Calculated properties

CaCu3S3 [R-3, no. 148], magnesium atom occupying a calcium lattice site, 1-in-4 replacement
functional: HISS
DOS within ~0.4 eV of E_F: 0.448 states/eV per atom

Ta3CN2 [P-6m2, no. 187], oxygen atom occupying a nitrogen lattice site (site 1 of 2), 1-in-16 replacement
functional: DFT-HSE06
DOS within ~0.4 eV of E_F: 0.254 states/eV per atom

TiNb2Mo4Al [R-3m, no. 166], chromium atom occupying a molybdenum lattice site (14-fold site), 1-in-16 replacement
functional: DFT-r2SCAN
DOS within ~0.4 eV of E_F: 0.920 states/eV per atom
spin polarisation of the electronic states near the Fermi level: -0.76 %
net spin magnetization integrated over the cell: 2.3 μ_B
maximum local spin moment: 2.863 μ_B

PdNiGe [P4/nmm, no. 129]
functional: DFT-HSE06
DOS within ~0.4 eV of E_F: 0.149 states/eV per atom

CaCuZnAl [R3m, no. 160], neutral missing copper atom, supercell of 32 atoms
functional: DFT-r2SCAN
DOS within ~0.4 eV of E_F: 0.397 states/eV per atom

Fe2CoPt5Ni2 [P2/m, no. 10], neutral missing platinum atom (next to 6 Fe, 2 Ni and 4 Pt), supercell of 40 atoms
functional: DFT-PBEsol
DOS within ~0.4 eV of E_F: 1.166 states/eV per atom
spin polarisation of the electronic states near the Fermi level: -44.32 %
net spin magnetization integrated over the cell: 43.49 μ_B
maximum local spin moment: 2.990 μ_B

Ba3Sr2In4 [P-3m1], Hf substituting for Sr, 1 in 8
functional: DFT-r2SCAN
DOS within ~0.4 eV of E_F: 0.691 states/eV per atom

Sc2Ir3Ga [P-3m1, no. 164]
functional: DFT-HSE06
DOS within ~0.4 eV of E_F: 0.083 states/eV per atom

Si8CGe7 [Pm], Ga substituting for Si (site 4 of 8), 6.25% Ga
functional: DFT-PBEsol
DOS within ~0.4 eV of E_F: 0.145 states/eV per atom

MgLa2CBi [P4/mmm, no. 123], neutral boron in an interstitial position, supercell of 40 atoms
functional: r2SCAN+D3(BJ)
DOS within ~0.4 eV of E_F: 0.405 states/eV per atom

CdI2-type palladium ditelluride
functional: r2SCAN+rVV10
DOS within ~0.4 eV of E_F: 0.460 states/eV per atom

A15 Nb3Pt [Pm-3n]
functional: GAM
remark: doubtful
DOS within ~0.4 eV of E_F: 1.120 states/eV per atom

Mn5Co6Si [Immm, no. 71], neutral oxygen in an interstitial position, supercell of 24 atoms
functional: DFT-PBEsol
DOS within ~0.4 eV of E_F: 0.691 states/eV per atom
spin polarisation of the electronic states near the Fermi level: 58.90 %
net spin magnetization integrated over the cell: 41.72 μ_B
maximum local spin moment: 2.971 μ_B

KNaLiNiO2 [I-4m2]
functional: DFT-r2SCAN
remark: doubtful: the average over energy may be far from the value at the Fermi level itself, and can even change the other way
DOS within ~0.4 eV of E_F: 0.448 states/eV per atom

ordered PtSe1.6Te0.4 [P-3m1, no. 164], sulfur atom occupying a selenium lattice site (site 3 of 4), 1-in-24 replacement
functional: HSEsol
DOS within ~0.4 eV of E_F: 0.213 states/eV per atom

SrCaIrAuIn4 [P1, no. 1]
functional: DFT-HSE06
DOS within ~0.4 eV of E_F: 0.373 states/eV per atom
mixing energy relative to Sr2IrAuIn4 and Ca2IrAuIn4 in the Amm2 structure: 4.239 meV atom⁻¹

MgMnIn4S8 [R3m], Ga substituting for In (4-fold site), 1 in 8
functional: HISS
remark: not the ground state
DOS within ~0.4 eV of E_F: 0.000 states/eV per atom
net spin magnetization integrated over the cell: 10 μ_B
maximum local spin moment: 4.598 μ_B

Ta4NbMo2C7 [Cm, no. 8], manganese atom occupying a molybdenum lattice site (site 1 of 2), 1-in-6 replacement
functional: r2SCAN+rVV10
DOS within ~0.4 eV of E_F: 0.360 states/eV per atom
spin polarisation of the electronic states near the Fermi level: 2.79 %
net spin magnetization integrated over the cell: 3.768 μ_B
maximum local spin moment: 3.300 μ_B

AgZnIn [P3m1], neutral In vacancy, 27-atom cell
functional: DFT-PBEsol
remark: doubtful
DOS within ~0.4 eV of E_F: 0.330 states/eV per atom

W2MoN3 [P1, no. 1], neutral missing tungsten atom (site 3 of 3), supercell of 36 atoms
functional: DFT (LDA)
DOS within ~0.4 eV of E_F: 0.455 states/eV per atom

YbBi2O4I [P4/mmm, no. 123]
functional: TM
DOS within ~0.4 eV of E_F: 0.467 states/eV per atom

Ca5Bi3 [P63/mcm, no. 193], neutral calcium antisite on the bismuth site, supercell of 32 atoms
functional: DFT-r2SCAN
DOS within ~0.4 eV of E_F: 0.349 states/eV per atom

Sr2FeNiO6 [Fm-3m, no. 225], neutral iron antisite on the nickel site, supercell of 40 atoms
functional: DFT-PBEsol
remark: doubtful
DOS within ~0.4 eV of E_F: 0.378 states/eV per atom
spin polarisation of the electronic states near the Fermi level: -21.98 %
net spin magnetization integrated over the cell: 19.27 μ_B

Rh3NiZn4 [P4/mmm, no. 123], gold atom occupying a rhodium lattice site (8-fold site), 1-in-12 replacement
functional: BLYP
remark: doubtful
DOS within ~0.4 eV of E_F: 0.511 states/eV per atom